Computed values

The (210) face of AuBiCaCeO6 [P2/m] was studied in GGA-PBEsol, where its ionization energy equals 5.4 eV.

Within r²SCAN+U, the (001) face of Cr2F13NaO5Tc4 [C2] is found to have an ionization energy of 6.0 eV.

Within r²SCAN+rVV10, the (100) face of NaCl-type MgTe is found to have an ionization energy of 5.2 eV.

Within r²SCAN+rVV10, the (110) face of MgHgTe2 (magnesium mercury telluride) [I-42d] is found to have an ionization energy of 5.6 eV.

Within r²SCAN, the (110) surface of FrAu [Pm-3m] is found to have an ionization energy of 3.9 eV.

The (011) face of FeAlRh2O6 (iron aluminum rhodium oxide) [Pmma] was studied in r²SCAN+U, where its ionization energy equals 6.0 eV.

Within r²SCAN, the (010) face of wurtz-stannite Ag2CdGeS4 is found to have an ionization energy of 5.7 eV.

Within r²SCAN+U, the (110) face of CsFeO2 (cesium iron oxide) [Ima2] is found to have an ionization energy of 3.1 eV.

The (001) face of C2MnN2S2 [C2/m] was studied in r²SCAN+rVV10, where its ionization energy equals 5.8 eV.

The (010) face of P2Rb2Si [Ibam] was studied in r²SCAN, where its ionization energy equals 2.1 eV.

The (100) surface of HBO2 [P212121] was studied in r²SCAN+rVV10, where its ionization energy equals 7.9 eV.

The (111) face of double perovskite BiCl6Cs2Cu [Fm-3m] was studied in r²SCAN, where its ionization energy equals 4.5 eV.

Within r²SCAN, the (100) face of rock-salt MgSe [Fm-3m] is found to have an ionization energy of 5.5 eV.

The (110) face of BiNbReO6 (bismuth niobium rhenium oxide) [P2_1/c] was studied in r²SCAN, where its ionization energy equals 4.3 eV.

The (101) face of O6TeW [Imma] was studied in r²SCAN, where its ionization energy equals 7.2 eV.

Within r²SCAN, the (010) surface of Ca2RhO5 [Pna21] is found to have an ionization energy of 4.8 eV.

Within r²SCAN+rVV10, the (001) face of ClRe3Se4 [P-1] is found to have an ionization energy of 6.7 eV.

Within r²SCAN, the (10-14) surface of Ba2PI [R-3m] is found to have an ionization energy of 3.4 eV.

Within r²SCAN, the (100) face of Cu2HgS2SiTe2 [C2] is found to have an ionization energy of 4.8 eV.

The (010) surface of Ba4Mn3O10 [Cmce] was studied in r²SCAN, where its ionization energy equals 3.5 eV.

Within r²SCAN, the (001) surface of brannerite-type MgV2O6 [C2/m] is found to have an ionization energy of 7.4 eV.

Within r²SCAN+D4, the (001) face of S2Te [P2/c] is found to have an ionization energy of 5.6 eV.

Within r²SCAN, the (201) face of K2SnTe3 (potassium tin telluride) [C2/m] is found to have an ionization energy of 4.3 eV.

Within r²SCAN+rVV10, the (20-1) surface of SbB3O6 [C2] is found to have an ionization energy of 7.8 eV.